formula, space group, case, functional, calculated energy gap [eV]
Pb2Zn3S5, No. 160, at a pressure of 6 GPa, HSE06, 1.07
CdZn5Se4Te2, No. 157, constrained to the MgZn5Se4Te2 lattice, HSE06, 1.93
Pb4Cd2O4BrCl3, P1, -1.5% biaxial strain in the (010) plane, DSH, 4.07
Ca2NbN3, C2/c, -, B1WC, 3.44